First-principles data

r²SCAN predicts that RbSiF5 (space group Pna21) has a heat of formation of -3.39 eV per atom. GGA-PBE predicts that MnRe2B3 (space group Cmcm) (no spin) has a heat of formation of -0.23 eV per atom.